Calculated properties

Task: estimate the transition-state theory on r²SCAN+rVV10 result for the reaction O-H* + MoCl5 → O-MoCl4* + HCl at a full inhibitor layer of CF3C2H4SH (bound by CF3C2H4SH + OH* → C3H4SF3* + H2O; 2.7 per nm²), less one molecule per cell, on non-crystalline Al2O3 with 7.2 surface OH groups per square nanometer (1.11 nm² periodic slab, gas held at 10 Pa) (remark: not checked against measurements; an unconfirmed saddle; one patch of a glass that a learned potential made; the slab has a lower form; with estimated vibrations).
Answer: log10 of net reaction events per site per second at 250 °C, disregarding competing reactions -1.5, log10 of net reaction events per site per second at 400 °C, disregarding competing reactions 0.2 and log10 of net reaction events per site per second at 550 °C, disregarding competing reactions -0.2